Calculated properties

1. TiC (titanium(IV) carbide) (Fm-3m), V_Ti–S complex, S adjacent to 5 Ti and 6 C, with off-site displacement of host C: RPBE on rescaled r²SCAN geometries (remark: not checked against measurements; the lowest interstitial has a host atom off its site, which may take a high barrier to reach; in the undisturbed crystal it would dissolve less, bind to vacancies much more strongly and perhaps move faster; the lone vacancy reconstructs, with host C displaced off the lattice sites) ZPE-uncorrected E_bind(S_i–vacancy) with attraction taken as positive 3.14 eV, vacancy trap binding energy for the sulfur interstitial (attraction positive, r2SCAN ZPVE included) 3.14 eV
2. NbAl3 (niobium trialuminide) (I4/mmm), V_Nb–S complex, S coordinated by 8 Al: r²SCAN+rVV10 on rescaled r²SCAN geometries (remark: not checked against measurements) ZPE-uncorrected E_bind(S_i–vacancy) with attraction taken as positive 4.27 eV, vacancy trap binding energy for the sulfur interstitial (attraction positive, r2SCAN ZPVE included) 4.29 eV
3. Mo2C (molybdenum hemicarbide) (Pbcn), V_Mo–S complex, S adjacent to 4 Mo and 2 C, with off-site displacement of host C: DFT-r2SCAN (remark: not checked against measurements; the lowest interstitial has a host atom off its site, which may take a high barrier to reach; in the undisturbed crystal it would dissolve less, bind to vacancies more strongly and perhaps move faster) ZPE-uncorrected E_bind(S_i–vacancy) with attraction taken as positive 2.83 eV, E_bind(S_i–vacancy) incl. ZPE (attraction positive) 2.85 eV
4. TiSi (titanium monosilicide) (Pnma), V_Ti–S complex, S surrounded by 1 Si and 4 Ti, with matrix Si pushed off the lattice sites: RPBE on rescaled r²SCAN geometries (remark: not checked against measurements) ZPE-uncorrected E_bind(S_i–vacancy) with attraction taken as positive 2.78 eV, vacancy trap binding energy for the sulfur interstitial (attraction positive, r2SCAN ZPVE included) 2.79 eV